First-principles data

We ran DFT-HSE06 on a defect pair of a H interstitial defect and substitutional Si on the Ga site in cubic gallium phosphide (in its lowest form at each charge) (remark: the pair may not be bound; not checked against measurements) and found that its ε(2+/0) − E_v is 0.61 eV, its pressure coefficient of the (+2/0) transition level relative to the valence band maximum is -37 meV/GPa and its linear pressure coefficient of E_CBM − ε(+2/0) is 17 meV/GPa.
When an extra Al atom in amorphous SrTiO3 (charge +3, mean over cells) is calculated with DFT-r2SCAN (remark: not checked against measurements; a learned potential made the glass; a lower path may be missing), the energy barrier to migrate 10 Å from the most stable site is 2.93 eV.
We ran r2SCAN+rVV10 on the reaction Si-O + H2S → Si-SH + H-O of one molecule with one Si-O bond in organosilicate glass (SiCOH) with CH3/Si = 2/3 (Si₂₇C₁₈O₄₅H₅₄ model) (at one 1.62 Å bond picked as typical, with the attacked Si bonded to 3 O and 1 C, and the leaving O to 2 Si at an angle of 150° to the bond) (remark: not checked against measurements; the glass is a bond-switching model) and found that its insertion energy of the intact molecule from the gas phase to a site beside the bond in the empty glass is -0.35 eV.
When a Si dangling bond with three C neighbors and an added F atom near the 4H-SiC(11̄00)/SiO₂ interface (0.3 Å into the 4H-SiC from interface 1) is calculated with DFT-HSE06 (remark: one site in one model; the site was built around H, so may be tight; a lower structure may be missing; not checked against measurements), the passivation reaction energy referenced to F₂ molecules, with the Fermi level at midgap of 4H-SiC (negative = exothermic) is -5.58 eV and the passivation reaction energy (negative if exothermic) from HF, releasing 1/2 H2 (Fermi level at mid-gap of 4H-SiC) is -2.67 eV.
When an ordered monolayer of the thiol C2H6S (R-SH → RS* + ½ H2, R = ethyl) on adsorbate-free TiN(100) (3.2 molecules per nm², 2 per cell) is calculated with rev-vdW-DF2 (remark: this kind of calculation missed its lab check; such changes were mostly too negative), the work function difference (coated minus uncoated) is 0.75 eV.
When ethanol adsorbed on Ru(0001) (clean surface) (1.01 nm² cell) is calculated with transition-state theory on optB88-vdW//r2SCAN+rVV10 (remark: not checked against measurements), the E_a(molecular desorption, 250 °C) in the Arrhenius rate law is 0.77 eV, the 150 °C rate constant for desorption as the intact molecule, as log10(k/s⁻¹) is 7.2, the 250 °C rate constant for desorption as the intact molecule, as log10(k/s⁻¹) is 9.0, the 350 °C rate constant for desorption as the intact molecule, as log10(k/s⁻¹) is 10.2 and the 450 °C rate constant for desorption as the intact molecule, as log10(k/s⁻¹) is 11.0.
When a Si atom (bonded to 1 H at 1.52 Å and 4 N at 1.80 to 1.92 Å; bonded to the added H; 1.5 Å into the amorphous Si3N4 from the interface) at interstitial H (charge -1; 1.1 Å into the amorphous Si3N4 from the interface) in a stack of Si₃N₄/Si(001) stack is calculated with PBEsol ΔSCF on HSE06 geometries (remark: atoms' shifts narrowly missed their lab check; one small model of the interface; the frozen core made Si's shifts 12% too large in test molecules; includes this model's interface dipole), the BE(Si 2p) − mean BE(Si 2p inside defect-free Si) is 1.11 eV, the Si 2p ΔBE (initial-state part, ref. mean BE inside the Si without the defect) is 0.15 eV and the core-hole relaxation contribution to the Si 2p photoelectron binding-energy shift, with zero at the mean line inside the defect-free silicon is 0.96 eV.
When m-phase HfO₂ with P21/c symmetry (clamped to the polar phase's (011) plane at 0% biaxial strain, in its own lowest orientation) is calculated with r2SCAN+rVV10, the effective coordination number (ECN) of Hf is 6.3, the d_mean(Hf), bond length is 2.134 Å, the effective coordination number (ECN) of O is 3.2 and the d_mean(O), bond length is 2.138 Å.